Calculated properties

Q: What does optB88-vdW//rev-vdW-DF2 give for the dissociation of adsorbed CHCHCHCHCHCC into adsorbed CCHCHCHCHCC and H on Mo(110) (remark: not checked against measurements)?
A: The energy of reaction with all species adsorbed separately is -0.34 eV.

Q: What does rev-vdW-DF2 give for the reaction CHC* → CH* + C* on Al-terminated θ-CuAl2(001) (remark: not checked against measurements; the surface itself rearranges)?
A: The energy of reaction with all species adsorbed separately is -0.58 eV.

Q: What does rev-vdW-DF2 give for the loss of one F atom from adsorbed Al(CH3)F2 to the Al/Co-terminated CoAl(110) surface, leaving Al(CH3)F* and F* (remark: this method puts whole depositions too far uphill)?
A: The energy of reaction with all species adsorbed separately is 0.54 eV.

Q: What does r2SCAN+rVV10 give for the etch step *HfF4 + HCl(g) → *HfF4-Cl + H (on 1 O) (HCl splitting its H-Cl bond) on amorphous HfO2 (6.7 F nm⁻²) (site with one Hf atom initially bonded to three O (1.96, 2.03, 2.03 Å) and four F (2.16, 2.18, 2.25, 2.43 Å), 1.19 nm² surface cell) (remark: not checked against measurements; one patch of a glass that a learned potential made; one site of one small amorphous model; other bonds change too; the product isn't quite the equation's; the surface is metastable, as it has a lower form)?
A: The energy of reaction, separated reactants to product is -1.24 eV.

Task: estimate the optB88-vdW//rev-vdW-DF2 result for SiHF2* -> SiHF* + F* on IrSi(011) with Si termination, in the b < a < c setting (remark: not checked against measurements).
Answer: energy of reaction with all species adsorbed separately -0.26 eV

Task: estimate the optB88-vdW//rev-vdW-DF2 result for the dissociation of adsorbed COOH into adsorbed CO2 and H on Ir(211) (remark: not checked against measurements).
Answer: energy of reaction with all species adsorbed separately -0.01 eV

Task: estimate the r2SCAN+rVV10 result for the reaction N-H* + MoCl5 → N-MoCl4* + HCl on α-cristobalite SiO2(101) with a surface NH2 density of 4.9 nm⁻² (simulation cell cross-section 1.63 nm²) (remark: not checked against measurements; the slab has a lower form; the surface is metastable, as it has a lower form).
Answer: overall energy change of reaction from isolated reactants to isolated products -0.43 eV and overall reaction energy, separated reactants to separated products (annealed surface) -1.15 eV

Task: estimate the r2SCAN+rVV10//rev-vdW-DF2 result for the reaction CH3CH2CHC* → CH3CHCHC* + H* on Si-terminated tetragonal WSi2(112) (remark: not checked against measurements).
Answer: energy of reaction with all species adsorbed separately -0.79 eV

Q: What does optB88-vdW//rev-vdW-DF2 give for the reaction MoH2Cp2* + H* → MoH2(Cp)* + CpH* on Mo/N-terminated β-Mo2N(001) (remark: this method puts whole depositions too far uphill)?
A: The energy of reaction with all species adsorbed separately is -0.54 eV.

Q: What does r2SCAN+rVV10//rev-vdW-DF2 give for the splitting of surface-bound NO into adsorbed nitrogen and oxygen atoms on Ru(10-11) (remark: not checked against measurements)?
A: The energy of reaction with all species adsorbed separately is -2.35 eV.

Task: estimate the RPBE//rev-vdW-DF2 result for the reaction CF3C(O)CO* → CF3CO* + CO* on Rh(211) (remark: not checked against measurements).
Answer: energy of reaction with all species adsorbed separately -1.31 eV

Task: estimate the optB88-vdW//rev-vdW-DF2 result for Ta(CH3)2Cl* + CH3* formation from Ta(CH3)3Cl* on the (10-11) plane of ε-TaN with a terminating N layer (remark: this method puts whole depositions too far uphill).
Answer: energy of reaction with all species adsorbed separately -0.52 eV